DFT results

Crystal; System; Theory; Remark; ¹⁷O quadrupolar coupling constant C_Q [MHz]
a-InGaZnO4 obtained at a quenching rate of 270 K ps⁻¹; O atom (bonded to 1 In, 1 Ga and 1 Zn at 1.84 to 2.08 Å), quenched sample no. 6, free of defects; r²SCAN with semicore states; "such values missed their lab check; a learned potential made the glass"; 4.36